transformation of Si(OH)3(OHf(OH)3) into P(O)(OH)2(OHf(OH)3) by aqueous H3PO4 with Si(OH)4 as the by-product, un-ionized molecules at 1 M in pure water, without explicit solvation by ωB97M-V/C-PCM//B3LYP-D4 (remark: checked against only a few measurements) → reaction Gibbs energy Δ_rG at 25 °C 4.0 kJ/mol
reaction in water with HCl and Ge(OH)3(OGe(OH)3) as reactants and GeCl(OH)3 and Ge(OH)4 as products, un-ionized molecules at 1 M in pure water, without explicit solvation by PBE0-D3(BJ)/SMD//B3LYP-D4 (remark: checked against only a few measurements) → reaction Gibbs energy Δ_rG at 25 °C -38.5 kJ/mol
the aqueous reaction H2O2 + In(OH)2(OGa(OH)2(H2O))(H2O) → Ga(OH)2(OOH)(H2O) + In(OH)3(H2O), undissociated molecules at 1 mol/L in pure water, no explicit solvent by PBE0-D3(BJ)/SMD//B3LYP-D4 (remark: checked against only a few measurements) → reaction Gibbs energy Δ_rG at 25 °C 49.1 kJ/mol
formation of GeH4 and GeF(OH)(GeH3)(SiH3) from HF and Ge(OH)(GeH3)2(SiH3) in aqueous solution, un-ionized molecules at 1 M in pure water, without explicit solvation by DLPNO-CCSD(T)/CBS//B3LYP-D4 plus ωB97M-V/SMD solvation (remark: checked against only a few measurements; the continuum hydrates HF too weakly) → reaction Gibbs energy Δ_rG at 25 °C -32.7 kJ/mol
formation of GeH2Br(OH) and SH(GeH3) from HBr and S(GeH3)(GeH2OH) in aqueous solution, un-ionized molecules at 1 M in pure water, without explicit solvation by LC-ωPBE-D3(BJ)/SMD//B3LYP-D4 (remark: checked against only a few measurements) → reaction Gibbs energy Δ_rG at 25 °C -34.7 kJ/mol
the aqueous reaction H2O + Sc(OH)2(OScF(OH)(H2O))(H2O) → ScF(OH)2(H2O) + Sc(OH)3(H2O), undissociated molecules at 1 mol/L in pure water, no explicit solvent by r2SCAN-D4/SMD//B3LYP-D4 (remark: checked against only a few measurements) → reaction Gibbs energy Δ_rG at 25 °C 40.1 kJ/mol
formation of GeF3(SiH3) and H2 from HF and GeHF2(SiH3) in aqueous solution, un-ionized molecules at 1 M in pure water, without explicit solvation by PBE0-D3(BJ)/SMD//B3LYP-D4 (remark: checked against only a few measurements; the continuum hydrates HF too weakly) → reaction Gibbs energy Δ_rG at 25 °C -34.5 kJ/mol
formation of GeH4 and GeF2(OH)(GeH3) from H2O and GeF2(GeH3)2 in aqueous solution, un-ionized molecules at 1 M in pure water, without explicit solvation by DLPNO-CCSD(T)/CBS//B3LYP-D4 plus ωB97M-V/SMD solvation (remark: checked against only a few measurements) → reaction Gibbs energy Δ_rG at 25 °C -20.1 kJ/mol
the aqueous reaction HCl + Si(OH)(OSiH3)3 → H2O + SiCl(OSiH3)3, undissociated molecules at 1 mol/L in pure water, no explicit solvent by DLPNO-CCSD(T)/CBS//B3LYP-D4 plus ωB97M-V/SMD solvation (remark: checked against only a few measurements) → reaction Gibbs energy Δ_rG at 25 °C 8.7 kJ/mol
formation of SiF(NH2)2(OP(O)(OH)2) and NH3 from SiF(NH2)3 and H3PO4 in water, un-ionized molecules at 1 M in pure water, without explicit solvation by r2SCAN-D4/SMD//B3LYP-D4 (remark: checked against only a few measurements) → reaction Gibbs energy Δ_rG at 25 °C -55.9 kJ/mol
formation of NH3 and InBrCl2(H2O) from HBr and InCl2(NH2)(H2O) in aqueous solution, un-ionized molecules at 1 M in pure water, without explicit solvation by DLPNO-CCSD(T)/CBS//B3LYP-D4 plus ωB97M-V/SMD solvation (remark: checked against only a few measurements) → reaction Gibbs energy Δ_rG at 25 °C -51.7 kJ/mol
aqueous reaction HF + H16OSi10 (SMILES O[Si]12[SiH2][SiH]3[SiH2][SiH]([SiH2][SiH]([SiH2]3)[SiH2]1)[SiH2]2) → H17FOSi10 (SMILES O[Si]1(F)[SiH2][SiH]2[SiH2][SiH]([SiH3])[SiH2][SiH]([SiH2]2)[SiH2]1), un-ionized molecules at 1 M in pure water, without explicit solvation by LC-ωPBE-D3(BJ)/SMD//B3LYP-D4 (remark: checked against only a few measurements; the continuum hydrates HF too weakly) → reaction Gibbs energy Δ_rG at 25 °C -76.0 kJ/mol